Calculated properties

According to r²SCAN+rVV10, Fr₃TcO₃ [#11] has a formation energy from the elements of -1.49 eV per atom.
At the r²SCAN+rVV10 level, Na₃YPa₂Te₆ [#12] shows a formation energy from the elements of -1.22 eV per atom.